Computed values

compound	space group	functional	result
NbBO4	I41/amd	DFT-r2SCAN	mean Bader basin volume (Nb) 8.3 Å³; mean Bader basin volume (B) 1.1 Å³; mean Bader basin volume (O) 10.9 Å³
Ga7SiSr2	P-4m2	DFT-r2SCAN	mean Bader basin volume (Sr) 19.3 Å³; mean Bader basin volume (Ga) 21.0 Å³; mean Bader basin volume (Si) 22.8 Å³
B2Ba2NiO6	R-3m	r2SCAN+U	mean Bader basin volume (Ba) 21.4 Å³; mean Bader basin volume (Ni) 9.0 Å³; mean Bader basin volume (B) 1.6 Å³; mean Bader basin volume (O) 13.5 Å³
CuZnSe2	Cm	DFT-r2SCAN	mean Bader basin volume (Cu) 14.5 Å³; mean Bader basin volume (Zn) 14.5 Å³; mean Bader basin volume (Se) 28.4 Å³
Zr2GeSiTe2	P-4m2	r2SCAN+rVV10	mean Bader basin volume (Zr) 14.7 Å³; mean Bader basin volume (Ge) 20.0 Å³; mean Bader basin volume (Si) 19.2 Å³; mean Bader basin volume (Te) 33.5 Å³
Au4Cu5Ni	P4/mmm	DFT-r2SCAN	mean Bader basin volume (Ni) 11.5 Å³; mean Bader basin volume (Cu) 11.0 Å³; mean Bader basin volume (Au) 17.8 Å³
Cu3O4Si	I-42m	DFT-r2SCAN	mean Bader basin volume (Cu) 11.8 Å³; mean Bader basin volume (Si) 2.8 Å³; mean Bader basin volume (O) 12.4 Å³
Rb3La2PuSe6	C2/m	r2SCAN+rVV10	mean Bader basin volume (Rb) 29.0 Å³; mean Bader basin volume (La) 22.4 Å³; mean Bader basin volume (Pu) 22.2 Å³; mean Bader basin volume (Se) 40.4 Å³
Au4Ga3Sb3	P3m1	DFT-r2SCAN	mean Bader basin volume (Au) 23.9 Å³; mean Bader basin volume (Ga) 17.0 Å³; mean Bader basin volume (Sb) 24.9 Å³
AlNb4	Fmmm	DFT-r2SCAN	mean Bader basin volume (Nb) 18.0 Å³; mean Bader basin volume (Al) 15.8 Å³
AgMn3S8Sn2	R3m	DFT-r2SCAN	mean Bader basin volume (Ag) 21.4 Å³; mean Bader basin volume (Mn) 11.0 Å³; mean Bader basin volume (Sn) 17.9 Å³; mean Bader basin volume (S) 25.7 Å³
BaGaIr2Si	P4/nmm	DFT-r2SCAN	mean Bader basin volume (Ba) 22.0 Å³; mean Bader basin volume (Ir) 23.6 Å³; mean Bader basin volume (Ga) 14.0 Å³; mean Bader basin volume (Si) 12.5 Å³
InRhF6	C2/m	r2SCAN+rVV10	mean Bader basin volume (In) 11.3 Å³; mean Bader basin volume (Rh) 11.9 Å³; mean Bader basin volume (F) 13.3 Å³
Al3Ir2	P-3m1	DFT-r2SCAN	mean Bader basin volume (Ir) 30.2 Å³; mean Bader basin volume (Al) 5.7 Å³
Mn2RuTe6	P-31m	r2SCAN+rVV10	mean Bader basin volume (Mn) 12.5 Å³; mean Bader basin volume (Ru) 17.4 Å³; mean Bader basin volume (Te) 31.2 Å³
LaY3Cu2	P4/mmm	DFT-r2SCAN	mean Bader basin volume (La) 39.0 Å³; mean Bader basin volume (Y) 20.3 Å³; mean Bader basin volume (Cu) 27.0 Å³
PPtSb	P21/c	DFT-r2SCAN	mean Bader basin volume (Pt) 20.4 Å³; mean Bader basin volume (Sb) 21.5 Å³; mean Bader basin volume (P) 17.4 Å³
AsF10H2Tl	P21/c	r2SCAN+rVV10	mean Bader basin volume (Tl) 14.1 Å³; mean Bader basin volume (As) 5.1 Å³; mean Bader basin volume (H) 0.9 Å³; mean Bader basin volume (F) 14.4 Å³
Ba2AgGe	P21/m	DFT-r2SCAN	mean Bader basin volume (Ba) 32.8 Å³; mean Bader basin volume (Ag) 35.2 Å³; mean Bader basin volume (Ge) 39.6 Å³
AuNa3O3	P42/mnm	DFT-r2SCAN	mean Bader basin volume (Na) 8.8 Å³; mean Bader basin volume (Au) 23.8 Å³; mean Bader basin volume (O) 16.2 Å³
AlAu3Ga	Pmmn	DFT-r2SCAN	mean Bader basin volume (Au) 22.9 Å³; mean Bader basin volume (Ga) 13.8 Å³; mean Bader basin volume (Al) 6.6 Å³
Ge2La3	P4/mbm	DFT-r2SCAN	mean Bader basin volume (La) 27.7 Å³; mean Bader basin volume (Ge) 30.9 Å³
Co4Sc5Zr	P4/mmm	DFT-r2SCAN	mean Bader basin volume (Sc) 11.5 Å³; mean Bader basin volume (Zr) 29.5 Å³; mean Bader basin volume (Co) 21.3 Å³
monoclinic Ca3O5Si	Cm	DFT-r2SCAN	mean Bader basin volume (Ca) 12.1 Å³; mean Bader basin volume (Si) 2.8 Å³; mean Bader basin volume (O) 16.0 Å³
La4S2SbTe	Imma	r2SCAN+rVV10	mean Bader basin volume (La) 23.7 Å³; mean Bader basin volume (Sb) 42.0 Å³; mean Bader basin volume (Te) 41.0 Å³; mean Bader basin volume (S) 29.2 Å³
Ge4La2Pt3Ru	P-4m2	DFT-r2SCAN	mean Bader basin volume (La) 20.7 Å³; mean Bader basin volume (Ru) 19.3 Å³; mean Bader basin volume (Pt) 22.8 Å³; mean Bader basin volume (Ge) 15.5 Å³
AgLa2Pt	P21/m	DFT-r2SCAN	mean Bader basin volume (La) 24.0 Å³; mean Bader basin volume (Pt) 30.7 Å³; mean Bader basin volume (Ag) 30.3 Å³
GeS	R3m	r2SCAN+rVV10	mean Bader basin volume (Ge) 17.4 Å³; mean Bader basin volume (S) 23.7 Å³
La5SbSn2	I4/mcm	DFT-r2SCAN	mean Bader basin volume (La) 28.8 Å³; mean Bader basin volume (Sn) 39.0 Å³; mean Bader basin volume (Sb) 45.8 Å³
Ga2NiZn8	C2/m	DFT-r2SCAN	mean Bader basin volume (Ni) 13.7 Å³; mean Bader basin volume (Zn) 14.6 Å³; mean Bader basin volume (Ga) 17.5 Å³
CrKRbS3	C2/c	r2SCAN+rVV10	mean Bader basin volume (Rb) 28.9 Å³; mean Bader basin volume (K) 21.0 Å³; mean Bader basin volume (Cr) 10.1 Å³; mean Bader basin volume (S) 32.5 Å³
Ge2RuTi2	P4/mbm	DFT-r2SCAN	mean Bader basin volume (Ti) 10.7 Å³; mean Bader basin volume (Ru) 20.1 Å³; mean Bader basin volume (Ge) 17.7 Å³